DFT results

We ran WC on monoclinic HfSi₄TiZr₂ in No. 6 ((001) biaxial strain, ε = +2%) and found that its mean density of states in a window of roughly ±0.2 eV centred on EF is 0.284 states/eV per atom. When tetragonal CdCl₆PbRb₂ in No. 123 is calculated with SevenNet-l3i5 (machine-learned potential) (remark: without LO-TO splitting), the highest Γ-point phonon frequency is 239 cm⁻¹. When tetragonal Fe₆MnPt in No. 123 (+1% strain applied along the [110] axis) is calculated with PBEsol, the average lateral strain is -0.348 %. We ran PET-OMat-S (machine-learned potential) on γ′-CFe₄ and found that its ΔHf is 0.10 eV atom⁻¹.